Formula & Space group & Functional & Result \\
\hline
CuO₈P₂Ti & P2₁/m & r2SCAN+U & P–O nearest-neighbor distance 1.50 Å; Cu–O nearest-neighbor distance 1.87 Å; Ti–O nearest-neighbor distance 1.90 Å \\
KAg2MoBr8 & P-1 & HSE06 hybrid DFT & largest magnitude of the magnetisation integrated over one Mo-centred atomic sphere 1.57 Bohr magnetons; largest magnitude of the magnetisation integrated over one Br-centred atomic sphere 0.28 Bohr magnetons \\
FeIrO₅Sr & P-1 & r2SCAN+U & shear elastic modulus 44.4 GPa; Young modulus 115 GPa; Poisson's coefficient ν 0.29; ρ_calc 6.59 g cm⁻³; bulk modulus of elasticity 74.1 GPa; universal anisotropy index A^U 3.3 \\
Bi₄HfSc₃ & Cmmm & r2SCAN+rVV10 & electric field gradient Vzz at Hf 2.15 ×10²¹ V/m²; Hf-site field-gradient asymmetry parameter 0.16; Hf NQCC (absolute value) 176 MHz; Hf NQR frequency ν_NQR (highest line) 37.5 MHz \\
Ba2Mg4InGe3 & P-4m2 & r2SCAN meta-GGA & density of states at the Fermi energy 0.29 per eV per atom \\
Lu3Rh9Sn3Si2 & P-62m & r2SCAN meta-GGA & plasma energy ħω_p 2.52 eV; root-mean-square Fermi velocity 4.57 ×10⁵ m/s; electrical resistivity times electron MFP 38.4 ×10⁻¹⁶ Ω m²; minimum plasma frequency 1.51 eV; largest principal plasma frequency 3.80 eV; ρ0λ along the best axis 18.0 ×10⁻¹⁶ Ω m² \\
CaClO₂Sb & Cmcm & r2SCAN meta-GGA & me*[001] 0.58 m_e; electron effective mass along the a axis 0.91 m_e; electron effective mass along the b axis 1.2 m_e \\
Pt₃Zn₄ & R-3m & r2SCAN meta-GGA & platinum 5d density of states at the Fermi energy per eV per platinum atom 0.23; zinc 3d density of states at the Fermi energy per eV per zinc atom 0.012 \\
Mn₃PdS₆ & R-3 & r2SCAN meta-GGA & ΔHf -0.73 eV atom⁻¹ \\
C₁₂H₃₀IKN₆O₆ & R-3 & r2SCAN+rVV10 shifted to the HSE06 gap & photon energy at which the direct absorption coefficient reaches 1 μm⁻¹ 4.97 eV; computed E_onset − Eg 0.08 eV; photon energy at which the direct absorption coefficient reaches 10 μm⁻¹ 6.17 eV; direct-transition absorption coefficient α(589 nm) 0.00 per μm; theoretical maximum power conversion efficiency of a 0.5 μm thick solar cell from direct absorption 0.0 % \\
CuF₆GaZn & P-31c & r2SCAN meta-GGA & electric field gradient Vzz at F -8.72 ×10²¹ V/m²; F-site field-gradient asymmetry parameter 0.64 \\
Ba₅Sb₂ & C2/c & r2SCAN+rVV10 & me* at 2° from a 1.1 m_e; me* (2° from c*) 1.8 m_e; electron effective mass along the b axis 2.0 m_e \\